Calculated properties

PbFe$_2$SnO$_6$ [Fm$\bar{3}$m]
functional: DFT-r2SCAN
magnetic moment: 0.77 μB per atom

spinel cobalt(II,III) oxide, +5.4% shear, axes [001] and [110]
functional: DFT-PBE
magnetic moment: 0.00 μB per atom

β-cobalt
functional: DFT-PBE
magnetic moment: 1.62 μB per atom
measured: saturation moment per atom 1.7 μB (fcc, bulk phase value)

Co$_2$NiAg [R3m]
functional: DFT-PBEsol
magnetic moment: 0.97 μB per atom

LiAlFe$_4$Se$_8$ [F$\bar{4}$3m]
functional: WC
magnetic moment: 0.30 μB per atom

Ba$_5$NiSn$_3$O$_{12}$ [P31m]
functional: PBE+U
magnetic moment: 0.10 μB per atom

NaMn$_2$InTe$_4$ [I$\bar{4}$2m]
functional: DFT-r2SCAN
magnetic moment: 0.00 μB per atom

NaLaMn$_2$O$_6$ [P4/mmm], collinear AFM, moments changing sign from one (001) plane to the next
functional: DFT-PBE
magnetic moment: 0.00 μB per atom

Li$_7$Mn$_4$CoO$_{12}$ [C2], (001) in-plane biaxial strain of -1%
functional: PBE0
remark: not the ground state
magnetic moment: 0.58 μB per atom

SrMnPb2 [I4/mmm], on the lattice of SrMnSn2
functional: DFT-PBE
magnetic moment: 0.88 μB per atom

Ta3VS10 [P4mm], at 3 GPa
functional: DFT-PBE
magnetic moment: 0.03 μB per atom

ZnNiO$_2$ [R$\bar{3}$m]
functional: DFT (LDA)
magnetic moment: 0.00 μB per atom

CoRhAl [P3m1]
functional: DFT-PBE
magnetic moment: 0.35 μB per atom

CrTiCN [R3m], (0001) in-plane biaxial strain of -1%
functional: DFT-PBEsol
remark: not the ground state
magnetic moment: 0.29 μB per atom

ThMnSe$_3$ [Cmcm]
functional: DFT-HSE06
remark: not the ground state
magnetic moment: 1.00 μB per atom

V$_2$RhMoO$_8$ [C2/m]
functional: DFT-r2SCAN
magnetic moment: 0.25 μB per atom